Computed values

Crystal & Space group & Case & Functional & Result \\
\hline
Mo2MnB2 & P4/mbm & - & DFT-r2SCAN & ΔHf -0.50 eV atom⁻¹ \\
Ru3Au5 & C2/m & - & DFT-r2SCAN & V/N 16.1 A^3/atom \\
tetragonal AlZnRu₄CrMo & P4/mmm & (001) surface plane & DFT-PBEsol & surface energy σ 2.79 J/m² \\
tetragonal MnLi₂O₂ & I-42d & - & DFT-HSE06 & largest atomic magnetic moment 3.91 μB; net magnetization 0.00 T; min(E_non-FM) − EFM -149 meV per magnetic atom \\
hexagonal Mo₃Ni₂O₈ & P6₃mc & - & DFT-HSE06 & calculated direct band gap 2.86 eV; mass density 6.30 g/cm^3 \\
cubic CrTi₇C₈ & Fm-3m & - & DFT-r2SCAN & bulk elastic modulus 257 GPa \\
triclinic VBSeS₃ & P-1 & - & r2SCAN+rVV10 & ΔHf -0.67 eV atom⁻¹ \\
tetragonal InCuGe₂P₄ & I-4 & - & r2SCAN+rVV10 & ΔHf -0.19 eV atom⁻¹ \\